{"formula": "Cs3Bi2NpSe6", "sg": "C2/m, monoclinic", "xc": "r2SCAN+rVV10", "closest Bi–Se contact distance [angstrom]": 2.97, "closest Np–Se contact distance [angstrom]": 2.97, "closest Cs–Se contact distance [angstrom]": 3.57}